First-principles data

Q: What does r2SCAN+rVV10 give for tetragonal SnF4 (001) deposited on cubic InP (100)?
A: The shortest distance across is 2.10 Å.

Task: estimate the r2SCAN+rVV10 result for Fm-3m Au(111) on R-3m MgCN2(11-20), fit 2.
Answer: shortest distance across 2.43 Å and interface dipole 0.866 eV

Q: What does r2SCAN+rVV10 give for tetragonal CoPt (101) deposited on orthorhombic GeS (100)?
A: The shortest distance across is 2.41 Å and the interface dipole is 0.923 eV.

Q: What does r2SCAN+rVV10 give for monoclinic AlGa3N4 (010) [wurtzite (11-20)] deposited on trigonal GeO2 (10-10)?
A: The shortest distance across is 1.75 Å.

Q: What does r2SCAN+rVV10 give for rutile-type IrO2 (110) deposited on SiO2 (001) [P4_12_12]?
A: The shortest distance across is 1.66 Å.

Q: What does r2SCAN+rVV10 give for cubic CsAu (100) deposited on orthorhombic PdP2O6 (010)?
A: The shortest distance across is 2.81 Å.

Task: estimate the r2SCAN+rVV10 result for trigonal CaZn2P2 (10-11) deposited on tetragonal Si3Ge (110) [diamond structure (100)].
Answer: shortest distance across 2.28 Å and interface dipole -1.05 eV

Task: estimate the r2SCAN+rVV10 result for I4/mcm Hf2Si(101) on P63/mmc WSe2(0001).
Answer: shortest distance across 2.66 Å and interface dipole -0.683 eV

Task: estimate the r2SCAN+rVV10 result for cubic C (110) deposited on antiferroelectric PbZrO3 (100), fit 2.
Answer: shortest distance across 1.42 Å

Q: What does r2SCAN+rVV10 give for orthorhombic Ca2Si (100) deposited on cubic Si (111)?
A: The shortest distance across is 2.48 Å.

Task: estimate the r2SCAN+rVV10 result for cubic TaN (100) deposited on rhombohedral InGaZnO4 (11-20).
Answer: shortest distance across 2.04 Å and interface dipole -0.820 eV

Q: What does r2SCAN+rVV10 give for α-Al (111) deposited on ε-ZnO2H2 (010)?
A: The shortest distance across is 1.88 Å and the interface dipole is 0.178 eV.